DFT (PBEsol) run on CaBi₂O₆ (P3̄1m, no. 162), (101̄0) in-plane biaxial strain of +1% (remark: doubtful) finished: hole conductivity effective mass (directional harmonic mean) = 3.605 m_0